Calculated properties

| Crystal | System | Functional | Remark | Energy of the proposed path's top relative to the gas-phase reactant [eV] |
|---|---|---|---|---|
| the reaction Pt(CH3)2(CO)2* → Pt(CH3)2(CO)* + CO* on Si-terminated PtSi(011) (axes b < a < c) precovered with 5.7 I per nm² | 1.58 nm² cell | rev-vdW-DF2 | this method missed its lab check on clean surfaces' barriers; the barrier may be too high, as the path starts above the reactants' lowest state; no saddle was found on the path | 0.50 |